DFT results

Formula, Symmetry, System, Functional, Result
InAl3P3Sb, Pmm2, -3% biaxial strain in the (001) plane, PET-OMAD-S (machine-learned potential), strain-induced change in total energy 12.90 meV/atom; average in-plane stress (σxx + σyy)/2 (tensile > 0) -3.000 GPa
trigonal TaWSSe3, P3m1, -, r2SCAN+SOC, DOS near EF (about ±0.2 eV) 0.401 states/eV per atom
rhombohedral intermetallic Ti3Mo2, R-3m, -, rMS-RPBEl, calculated E_gap 0.0 eV
AlB2-type BaGa2, P6/mmm, -, optB88-vdW, DOS near EF (about ±0.2 eV) 0.655 states/eV per atom; avg. Fermi velocity vF 2.866 10⁵ m/s
cubic intermetallic MoMn2Al, Fm-3m, -, PBEsol+DMFT, largest paramagnetic-state d-shell local moment at long times 1.344 μ_B; maximum instantaneous local moment of a d shell 2.437 μ_B; quasiparticle mass renormalization 2.611
rhombohedral sodium magnesium mercury fluoride Na2MgHgF6, R3, -1% uniaxial strain along [1-100], HSEsol, calculated E_gap 4.9 eV
NaC2O2, C2/m, -, r2SCAN, calculated direct band gap 2.620 eV
monoclinic YBS3, C2/m, -, PET-OMAD-S (machine-learned potential), V/N 18 Å³/atom
orthorhombic barium magnesium oxide BaMg2O3, Immm, at 8 GPa, WC, V/N 13 Å³/atom
orthorhombic VClBr3, Pmn2_1, -, r2SCAN+rVV10, net spin moment 0.2 μ_B/atom
monoclinic BiSbTi4O11, Cm, -, HSE06, avg. distance from Bi to its 5 NNs 2.342 angstrom; avg. distance from Sb to its 5 NNs 2.282 angstrom
tetragonal niobium cobalt ruthenium silicide NbCoRuSi2, I-4m2, -, r2SCAN, formation energy from the elements -0.4 eV/atom